Calculated properties

At the mBEEF level, palladium incorporated on the boron sublattice in hexagonal magnesium boron nitride (1/8 substitution) shows a computed largest energy gap near the Fermi level of 1.423 eV and a computed energy separation between the highest filled and lowest empty states of 0.000 eV.
At the r²SCAN level, F substituting for O (next to 2 Cu and 1 V) in MgCu2V2O8 in C2/m (1 in 16) (remark: not the ground state) shows a near-Fermi-level density of states (DOS, window half-width ≈ 0.4 eV) of 0.192 states/eV per atom, a spin polarization P close to the Fermi level of -89.62 %, a total spin moment ms of the cell of 3 μB and a maximum local spin moment of 0.625 μB.
At the HSE level, CsBi2Br7 (cesium bismuth bromide) in P-1, triclinic shows a computed largest energy gap near the Fermi level of 3.841 eV and a computed energy separation between the highest filled and lowest empty states of 3.841 eV.
At the HSE level, hafnium incorporated on the titanium sublattice in Ti-Mo-Co compound Ti2MoCo in Fm-3m, cubic (1/16 substitution) shows a near-Fermi-level density of states (DOS, window half-width ≈ 0.4 eV) of 0.493 states/eV per atom.
According to HSE, sodium bifluoride in Pnnm, orthorhombic has a computed largest energy gap near the Fermi level of 9.371 eV and a computed energy separation between the highest filled and lowest empty states of 9.371 eV.
According to LAK, Y4NiPd2PtAs4 in Pm has a near-Fermi-level density of states (DOS, window half-width ≈ 0.4 eV) of 0.320 states/eV per atom.
According to r²SCAN, a (10-10)-oriented surface of Nb-W-Mo compound Nb4W3Mo2 in P-3m1, trigonal (film thickness 7.8 Å) has an average nearest-neighbor distance ⟨dNN⟩ of 2.629 Å, a separation of the film's two opposite outermost atomic planes of 6.314 Å and a shortest interatomic distance of 2.509 Å.
At the WC level, Ti2FeCoSb2 (titanium iron cobalt antimonide) in I-42d, tetragonal shows a near-Fermi-level density of states (DOS, window half-width ≈ 0.4 eV) of 1.004 states/eV per atom, a spin polarization P close to the Fermi level of -24.26 % and a maximum local spin moment of 0.730 μB.
At the GGA-PBEsol level, the Y-Pd-Zn compound YPd2Zn4 in P4_2/mnm, tetragonal shows a volume of 16 Å3/atom.
According to r2SCAN+D3(BJ), Pt2SSe2Te in Pm has a unit-cell parameter a of 5.229 Å, a unit-cell edge length b of 3.764 Å and a lattice parameter c of 13.03 Å.
According to HSE, a neutral Mo vacancy in MoCoGe4 in Pmc21 (24-atom cell) has a near-Fermi-level density of states (DOS, window half-width ≈ 0.4 eV) of 0.294 states/eV per atom.
At the optB88-vdW level, Se substituting for S (site 4 of 4) in Nb6InS8 in P3 (12.5% Se) shows a near-Fermi-level density of states (DOS, window half-width ≈ 0.4 eV) of 0.342 states/eV per atom.
According to HSE, a neutral I-on-Br antisite (2-fold site) in Zn3AsBr2I in Pm (28-atom cell) has a computed largest energy gap near the Fermi level of 2.378 eV and a computed energy separation between the highest filled and lowest empty states of 2.378 eV.
According to r²SCAN, a (1 1 0)-oriented surface of Pd-Cu-Zn compound Pd3CuZn in Cmcm, orthorhombic (film thickness 7.9 Å) has a workfunction of 4.6 eV.
At the r²SCAN level, the Co-Ni-Cu compound Co3NiCu2 in P-6m2, hexagonal shows a near-Fermi-level density of states (DOS, window half-width ≈ 0.2 eV) of 0.813 states/eV per atom, a spin polarization P close to the Fermi level of -62.25 % and a maximum local spin moment of 1.902 μB.
According to r²SCAN, Nb4MoGe3 in I4/mcm has a unit-cell parameter a of 10.12 Å, a lattice parameter c of 5.096 Å, a mass density of 8.729 g/cc, an average nearest-neighbor distance ⟨dNN⟩ of 2.647 Å and a shortest interatomic distance of 2.548 Å.